r2SCAN with HSE06 band edges run on K₄Er₃ScO₈ [R-3m], point defect Zr_{Sc} (remark: further charges may be stable) finished: no. of unpaired e⁻ (charge +1) = 0.00, no. of unpaired e⁻ (charge 0) = 1
r2SCAN+rVV10 with HSE06 band edges run on orpiment (As2S3) [P21/c], interstitial H finished: charge-state transition level (+/-) referenced to the VBM = 1.69 eV, charge-state transition level (+/-) under the CBM = 1.03 eV
r2SCAN+rVV10 with HSE06 band edges run on Ba₂TiS₄ [P2₁/m], point defect Ta_{Ti} (remark: further charges may be stable) finished: no. of unpaired e⁻ (charge +1) = 0.00, no. of unpaired e⁻ (charge 0) = 1
r2SCAN+rVV10 with HSE06 band edges run on lead bromoiodide (PbIBr) [Pnma], point defect V_{I} (remark: further charges may be stable) finished: charge-state transition level (+/0) referenced to the VBM = 2.40 eV, donor ionization energy (+/0) = 0.86 eV, acceptor ionization energy (0/-) = 2.52 eV, charge-state transition level (0/-) under the CBM = 0.74 eV
r2SCAN with HSE06 band edges run on Ca₃SbBO₃ [P6₃/mmc], point defect V_{B} (remark: further charges may be stable) finished: charge-state transition level (-/2-) referenced to the VBM = 0.54 eV, charge-state transition level (-/2-) under the CBM = 2.35 eV, charge-state transition level (2-/3-) referenced to the VBM = 1.00 eV, charge-state transition level (2-/3-) under the CBM = 1.90 eV
HSE06 hybrid DFT run on barium borophosphate (BaBPO₅) [P3₁21], (21-30) surface, O-terminated, with a half layer of O, BaP (out of Ba₂BP₂O₂), O (out of 3 O), O (out of BO₂), O, a half layer of O, BaBP (out of Ba₂BP₂O₂), BO₂, O, 3 O, O, BO (out of BO₂) and BaP beneath, from the bulk band edges finished: ionization energy = 7.86 eV
HSE06 hybrid DFT run on Sr3AlO4F [I4/mcm], (100) surface, ending in Sr over 2 O, from the bulk band edges finished: E_vac − E_CBM = -0.99 eV
HSE06 hybrid DFT run on YNb₃S₆ [P6₃/mcm], (10-11) surface, Nb-terminated, with S, S, Nb, S and Y beneath, from the bulk band edges finished: ionization energy = 4.00 eV